| Formula | Space group | Case | Functional | Remark | (PF/τ)_max (300 K) [×10¹⁰ W/(m K² s)] | (PF/τ)_max (600 K) [×10¹⁰ W/(m K² s)] | (PF/τ)_max (900 K) [×10¹⁰ W/(m K² s)] |
|---|---|---|---|---|---|---|---|
| SrZn(CO3)2 | R-3 | n-type conduction | r²SCAN + SOC | - | 4.6 | 13 | 22 |
| InPO4·H2O | P-1 | hole carriers | HSE06 + SOC | The holes are so heavy that they may hop rather than move in bands, which the calculation assumes | 11 | 13 | 13 |
| Yb4Mg3H14 | P-62m | n-type conduction | r²SCAN + SOC | The undoped crystal's own electrons and holes change the coefficient by 10 μV/K or more up to 10¹⁸ per cm³ at 300 K, up to 10²⁰ at 600 K and up to 10²⁰ at 900 K, and the second set's often at heavier doping and lower temperature too. Those values hang on the gap, and on giving electrons and holes the same relaxation time. r2SCAN usually makes a gap too narrow. HSE06 gives these bands a gap of 1.83 eV | 18 | 39 | 54 |
| C8H16Au2N8Zn | C2/m | hole carriers | HSE06 + SOC | - | 28 | 41 | 50 |
| LiMgAuSn | F-43m | hole carriers | r²SCAN + SOC | The undoped crystal's own electrons and holes change the coefficient by 10 μV/K or more up to 10²⁰ per cm³ at 300 K, up to 10²¹ at 600 K and up to 10²¹ at 900 K, and the second set's often at heavier doping and lower temperature too. Those values, of which some even have their sign reversed, hang on the overlap, and on giving electrons and holes the same relaxation time. r2SCAN can close a real gap. HSE06 gives these bands no gap | 0.036 | 0.28 | 0.91 |
| LaYCu2O2Te2 | P4mm | n-type conduction | HSE06 + SOC | - | 5.9 | 14 | 31 |
| CsCu2Cl3 | Cmcm | n-type conduction | HSE06 + SOC | - | 2.6 | 7.1 | 12 |
| lead(II) fluoride | Fm-3m | hole carriers | HSE06 + SOC | - | 46 | 65 | 73 |